DFT results

(0 1 0)-oriented In₂Te₃ surface (No. 44), top layer In, then Te, from the bulk band edges
functional: HSE
ionization potential: 5.45 eV

(1 0 0)-oriented Ba₁₂FeSi₃S₂₀ surface (No. 6), top layer S, then 2 Ba, from the bulk band edges
functional: r²SCAN+rVV10
ionization potential: 4.81 eV

(0 1 0)-oriented KCaBr₃ surface (No. 62), top layer KBr, then Br, from the bulk band edges
functional: HSE
ionization potential: 7.02 eV

(0 0 1)-oriented Ag₂RhF₅ surface (No. 63), top layer AgF₂, then RhF, from the bulk band edges
functional: HSE
ionization potential: 7.72 eV